Calculated properties

HZO (HfZrO$_{4}$) [No. 7], complex of nitrogen on the oxygen site and tantalum on the hafnium site, polar orthorhombic phase, Hf and Zr in alternate (001) planes, charge +1, spin 1/2, on the O site with 2 Hf and 1 Zr at a mean 2.11 Å, about C1 symmetry, nucleus: Ta with 1 N at 2.00 Å and 6 O at 2.01 to 2.17 Å, part of the defect, 2.0 Å from the atom with the most spin by DD-PBE0 on HSE06 geometries (remark: transition-metal guests' couplings missed their lab check; this charge is never the stable one; the isotropic part lacks core polarization) => axial ¹⁸¹Ta hyperfine coupling b (A∥ = a + 2b) 2.33 MHz
monoclinic zirconia, complex of gallium on the zirconium site and tantalum on the zirconium site, charge +1, spin 1/2, about C1 symmetry, nucleus: Ta with 7 O at 1.95 to 2.26 Å, part of the defect, 4.1 Å from the atom with the most spin by HSE06 (remark: transition-metal guests' couplings missed their lab check; a lower, rearranged state exists; the isotropic part lacks core polarization; in a test radical the isotropic part was over 25% off the all-electron value) => axial ¹⁸¹Ta hyperfine coupling b (A∥ = a + 2b) 0.26 MHz